Computed values

Crystal & Space group & Case & experiment & Theory & Theoretical electronic band gap [eV] \\
\hline
ReO3-type aluminum trifluoride & - & biaxial ε_∥ = +1.5%, (111) plane & unstrained AlF3 (R-3c): band gap 11.0 eV (approximate value) & r2SCAN & 8.4 \\
8H-zinc(II) sulfide & - & - & band gap 3.83 eV (8H) & HSE06@PBE & 3.4 \\
In4AsN3 & P-43m & +0.75% [001] uniaxial strain & - & PBE & 0.0 \\
β-gallium monosulfide & P6_3/mmc & biaxial ε_∥ = +4.5%, (0001) plane & unstrained GaS (P63/mmc): band gap 2.5 eV & HSE06@PBE & 1.4 \\
half-Heusler YNiBi & F-43m & - & - & GW (G0W0@PBEsol) & 0.6 \\
KLaZr2O6 & P4/mmm & - & - & PBE0@PBE & 5.6 \\
double perovskite Ba2ZnMoO6 & - & - & - & optB88-vdW & 2.3 \\
dicalcium germanate (Ca2GeO4) & P2_1/c & using the Ca2SiO4 cell parameters & - & PBE0 & 6.7 \\